{"compound": "gaseous MoOF", "method": "PBE0-D3(BJ)", "energy of the broken-symmetry doublet relative to the quartet [kJ/mol]": 52.0}
{"compound": "gaseous Mo(acac)3", "system": "acac: acetylacetonato", "method": "PBE0-D3(BJ)", "energy of the broken-symmetry doublet relative to the quartet [kJ mol⁻¹]": 57.9}
{"compound": "gaseous RhF6", "method": "r2SCAN-D4//PBE0-D3(BJ)", "energy of the broken-symmetry doublet relative to the quartet [kJ/mol]": 43.6}
{"compound": "gaseous IrHF5", "method": "ωB97M-V//PBE0-D3(BJ)", "energy of the broken-symmetry doublet relative to the quartet [kJ mol⁻¹]": 52.6}